First-principles data

PET-MAD-S 1.6+D3(BJ) (machine-learned potential) predicts that Li2AlF5 [P4/mmm] (remark: without LO-TO splitting) has a highest-frequency Γ mode without LO–TO splitting of 846 cm-1.
DFT (r2SCAN) gives NbMo4 [R-3m] a crystal density of 9.871 g/cm3, an average nearest-neighbour interatomic distance of 2.734 Å, a lattice parameter a of 4.494 Å, a length of lattice vector c of 13.76 Å and an average nearest-neighbor distance at the 14-coordinate Nb site of 2.934 Å.